crystal & system & method & remark & result \\
\hline
gaseous Ir(acac)(C2H4) & name: (acetylacetonato)(ethylene)iridium & binary-encounter-Bethe (BEB) theory on G0W0 levels//ωB97X-D3(BJ) & not checked against measurements & total electron ionization cross section at 8 eV 0.405 Å²; total electron ionization cross section at 10 eV 1.89 Å²; total electron ionization cross section at 12 eV 3.76 Å²; total electron ionization cross section at 15 eV 7.06 Å²; total electron ionization cross section at 20 eV 13.5 Å²; total electron ionization cross section at 30 eV 22.4 Å² \\
gaseous Ir(dmae)2 & name: bis(2-dimethylaminoethoxo)iridium & binary-encounter-Bethe (BEB) theory on G0W0 levels//ωB97X-D3(BJ) & not checked against measurements & total electron ionization cross section at 8 eV 1.09 Å²; total electron ionization cross section at 10 eV 2.91 Å²; total electron ionization cross section at 12 eV 5.23 Å²; total electron ionization cross section at 15 eV 9.62 Å²; total electron ionization cross section at 20 eV 18.4 Å²; total electron ionization cross section at 30 eV 30.8 Å² \\
gaseous W(CO)5(SMe2) & name: pentacarbonyl(dimethyl sulfide)tungsten & binary-encounter-Bethe (BEB) theory on Hartree-Fock orbitals with an ωB97M-V threshold & not checked against measurements & total electron ionization cross section at 8 eV 0.149 Å²; total electron ionization cross section at 10 eV 1.35 Å²; total electron ionization cross section at 12 eV 2.59 Å²; total electron ionization cross section at 15 eV 4.44 Å²; total electron ionization cross section at 20 eV 8.73 Å²; total electron ionization cross section at 30 eV 17.1 Å² \\
gaseous Ge(NH2)(dmamp) & name: amido(1-dimethylamino-2-methyl-2-propoxo)germanium & binary-encounter-Bethe (BEB) theory on Hartree-Fock orbitals with an ωB97M-V threshold & not checked against measurements & total electron ionization cross section at 8 eV 0.0987 Å²; total electron ionization cross section at 10 eV 0.664 Å²; total electron ionization cross section at 12 eV 1.45 Å²; total electron ionization cross section at 15 eV 3.39 Å²; total electron ionization cross section at 20 eV 8.38 Å²; total electron ionization cross section at 30 eV 16.3 Å² \\
gaseous HfBr & name: hafnium monobromide & binary-encounter-Bethe (BEB) theory on G0W0 levels//ωB97X-D3(BJ) & not checked against measurements & total electron ionization cross section at 8 eV 0.502 Å²; total electron ionization cross section at 10 eV 1.70 Å²; total electron ionization cross section at 12 eV 2.93 Å²; total electron ionization cross section at 15 eV 5.10 Å²; total electron ionization cross section at 20 eV 7.62 Å²; total electron ionization cross section at 30 eV 10.0 Å² \\
gaseous Mo(NtBu)2(NMe2)2 & name: bis(tert-butylimido)bis(dimethylamido)molybdenum & binary-encounter-Bethe (BEB) theory on G0W0 levels//ωB97X-D3(BJ) & not checked against measurements & total electron ionization cross section at 8 eV 0.164 Å²; total electron ionization cross section at 10 eV 1.40 Å²; total electron ionization cross section at 12 eV 3.31 Å²; total electron ionization cross section at 15 eV 8.66 Å²; total electron ionization cross section at 20 eV 20.5 Å²; total electron ionization cross section at 30 eV 37.0 Å² \\
gaseous Mn(MeCp)(CO) & name: carbonyl(methylcyclopentadienyl)manganese & binary-encounter-Bethe (BEB) theory on G0W0 levels//ωB97X-D3(BJ) & not checked against measurements & total electron ionization cross section at 8 eV 0.197 Å²; total electron ionization cross section at 10 eV 0.907 Å²; total electron ionization cross section at 12 eV 1.87 Å²; total electron ionization cross section at 15 eV 3.83 Å²; total electron ionization cross section at 20 eV 8.29 Å²; total electron ionization cross section at 30 eV 14.9 Å² \\
gaseous Cr(C6H6)(CO)3 & name: (benzene)tricarbonylchromium & binary-encounter-Bethe (BEB) theory on G0W0 levels//ωB97X-D3(BJ) & not checked against measurements & total electron ionization cross section at 8 eV 0.315 Å²; total electron ionization cross section at 10 eV 1.12 Å²; total electron ionization cross section at 12 eV 2.05 Å²; total electron ionization cross section at 15 eV 4.07 Å²; total electron ionization cross section at 20 eV 9.38 Å²; total electron ionization cross section at 30 eV 17.8 Å² \\
gaseous Co(MeCp)(CO)2 & name: dicarbonyl(methylcyclopentadienyl)cobalt & binary-encounter-Bethe (BEB) theory on G0W0 levels//ωB97X-D3(BJ) & not checked against measurements & total electron ionization cross section at 8 eV 0.108 Å²; total electron ionization cross section at 10 eV 0.688 Å²; total electron ionization cross section at 12 eV 1.58 Å²; total electron ionization cross section at 15 eV 3.31 Å²; total electron ionization cross section at 20 eV 7.90 Å²; total electron ionization cross section at 30 eV 15.3 Å² \\
gaseous Ga(tBu) & name: (tert-butyl)gallium & binary-encounter-Bethe (BEB) theory on G0W0 levels//ωB97X-D3(BJ) & not checked against measurements & total electron ionization cross section at 8 eV 0.213 Å²; total electron ionization cross section at 10 eV 0.805 Å²; total electron ionization cross section at 12 eV 1.41 Å²; total electron ionization cross section at 15 eV 3.18 Å²; total electron ionization cross section at 20 eV 6.79 Å²; total electron ionization cross section at 30 eV 11.6 Å² \\
gaseous SbO & name: antimony monoxide & binary-encounter-Bethe (BEB) theory on G0W0 levels//ωB97X-D3(BJ) & not checked against measurements & total electron ionization cross section at 8 eV 0.00427 Å²; total electron ionization cross section at 10 eV 0.282 Å²; total electron ionization cross section at 12 eV 0.688 Å²; total electron ionization cross section at 15 eV 1.70 Å²; total electron ionization cross section at 20 eV 3.15 Å²; total electron ionization cross section at 30 eV 4.95 Å² \\
gaseous RuH(CO)4 & name: tetracarbonylhydridoruthenium & binary-encounter-Bethe (BEB) theory on G0W0 levels//ωB97X-D3(BJ) & not checked against measurements & total electron ionization cross section at 8 eV 0.0322 Å²; total electron ionization cross section at 10 eV 0.243 Å²; total electron ionization cross section at 12 eV 1.02 Å²; total electron ionization cross section at 15 eV 2.31 Å²; total electron ionization cross section at 20 eV 5.43 Å²; total electron ionization cross section at 30 eV 11.0 Å² \\
gaseous SnMe3(Me-amd) & name: (N,N'-dimethylacetamidinato)trimethyltin & binary-encounter-Bethe (BEB) theory on G0W0 levels//ωB97X-D3(BJ) & not checked against measurements & total electron ionization cross section at 8 eV 0.0317 Å²; total electron ionization cross section at 10 eV 0.597 Å²; total electron ionization cross section at 12 eV 1.97 Å²; total electron ionization cross section at 15 eV 5.03 Å²; total electron ionization cross section at 20 eV 12.0 Å²; total electron ionization cross section at 30 eV 21.8 Å² \\
gaseous YI & name: yttrium monoiodide & binary-encounter-Bethe (BEB) theory on G0W0 levels//ωB97X-D3(BJ) & not checked against measurements & total electron ionization cross section at 8 eV 1.15 Å²; total electron ionization cross section at 10 eV 2.42 Å²; total electron ionization cross section at 12 eV 4.42 Å²; total electron ionization cross section at 15 eV 6.94 Å²; total electron ionization cross section at 20 eV 9.56 Å²; total electron ionization cross section at 30 eV 11.9 Å² \\
gaseous AlMe(NEt2) & name: (diethylamido)(methyl)aluminium & binary-encounter-Bethe (BEB) theory on G0W0 levels//ωB97X-D3(BJ) & not checked against measurements & total electron ionization cross section at 8 eV 0.118 Å²; total electron ionization cross section at 10 eV 0.798 Å²; total electron ionization cross section at 12 eV 1.64 Å²; total electron ionization cross section at 15 eV 3.95 Å²; total electron ionization cross section at 20 eV 8.85 Å²; total electron ionization cross section at 30 eV 15.6 Å² \\
gaseous Ni(CO)2(NMe3) & name: dicarbonyl(trimethylamine)nickel & binary-encounter-Bethe (BEB) theory on G0W0 levels//ωB97X-D3(BJ) & not checked against measurements & total electron ionization cross section at 8 eV 0.253 Å²; total electron ionization cross section at 10 eV 0.955 Å²; total electron ionization cross section at 12 eV 1.67 Å²; total electron ionization cross section at 15 eV 2.97 Å²; total electron ionization cross section at 20 eV 7.13 Å²; total electron ionization cross section at 30 eV 13.8 Å² \\
gaseous Nb(SH)3 & name: tris(sulfanyl)niobium & binary-encounter-Bethe (BEB) theory on Hartree-Fock orbitals with an ωB97M-V threshold & not checked against measurements & total electron ionization cross section at 8 eV 0.0120 Å²; total electron ionization cross section at 10 eV 0.231 Å² \\
gaseous Co(CO)(NO)(OH2) & name: aqua(carbonyl)(nitrosyl)cobalt & binary-encounter-Bethe (BEB) theory on G0W0 levels//ωB97X-D3(BJ) & not checked against measurements; spin-contaminated & total electron ionization cross section at 8 eV 0.0823 Å²; total electron ionization cross section at 10 eV 0.654 Å²; total electron ionization cross section at 12 eV 1.31 Å²; total electron ionization cross section at 15 eV 2.22 Å²; total electron ionization cross section at 20 eV 4.48 Å²; total electron ionization cross section at 30 eV 8.24 Å² \\
gaseous MgH(NEt2) & name: (diethylamido)hydridomagnesium & binary-encounter-Bethe (BEB) theory on Hartree-Fock orbitals with an ωB97M-V threshold & not checked against measurements & total electron ionization cross section at 8 eV 0.149 Å²; total electron ionization cross section at 10 eV 0.645 Å²; total electron ionization cross section at 12 eV 1.36 Å²; total electron ionization cross section at 15 eV 3.06 Å²; total electron ionization cross section at 20 eV 6.66 Å²; total electron ionization cross section at 30 eV 11.8 Å² \\
gaseous FeI(CO)2 & name: dicarbonyliodoiron & binary-encounter-Bethe (BEB) theory on G0W0 levels//ωB97X-D3(BJ) & not checked against measurements & total electron ionization cross section at 8 eV 0.00107 Å²; total electron ionization cross section at 10 eV 0.650 Å²; total electron ionization cross section at 12 eV 1.98 Å²; total electron ionization cross section at 15 eV 3.82 Å²; total electron ionization cross section at 20 eV 6.54 Å²; total electron ionization cross section at 30 eV 10.8 Å² \\
gaseous GaMe2(PH3) & name: dimethyl(phosphine)gallium & binary-encounter-Bethe (BEB) theory on G0W0 levels//ωB97X-D3(BJ) & not checked against measurements & total electron ionization cross section at 8 eV 0.497 Å²; total electron ionization cross section at 10 eV 1.06 Å²; total electron ionization cross section at 12 eV 1.91 Å²; total electron ionization cross section at 15 eV 3.69 Å²; total electron ionization cross section at 20 eV 7.39 Å²; total electron ionization cross section at 30 eV 12.2 Å² \\
gaseous P(OMe)2 & name: dimethoxophosphorus & binary-encounter-Bethe (BEB) theory on G0W0 levels//ωB97X-D3(BJ) & not checked against measurements & total electron ionization cross section at 8 eV 0.0310 Å²; total electron ionization cross section at 10 eV 0.291 Å²; total electron ionization cross section at 12 eV 0.692 Å²; total electron ionization cross section at 15 eV 1.83 Å²; total electron ionization cross section at 20 eV 4.37 Å²; total electron ionization cross section at 30 eV 8.40 Å² \\
gaseous Ir(NH2) & name: amidoiridium & binary-encounter-Bethe (BEB) theory on G0W0 levels//ωB97X-D3(BJ) & not checked against measurements & total electron ionization cross section at 8 eV 0.0431 Å²; total electron ionization cross section at 10 eV 0.863 Å²; total electron ionization cross section at 12 eV 2.10 Å²; total electron ionization cross section at 15 eV 3.83 Å²; total electron ionization cross section at 20 eV 6.20 Å²; total electron ionization cross section at 30 eV 9.01 Å² \\
gaseous CaO & name: calcium monoxide & binary-encounter-Bethe (BEB) theory on G0W0 levels//ωB97X-D3(BJ) & not checked against measurements & total electron ionization cross section at 8 eV 1.12 Å²; total electron ionization cross section at 10 eV 2.58 Å²; total electron ionization cross section at 12 eV 3.80 Å²; total electron ionization cross section at 15 eV 5.19 Å²; total electron ionization cross section at 20 eV 6.72 Å²; total electron ionization cross section at 30 eV 8.32 Å² \\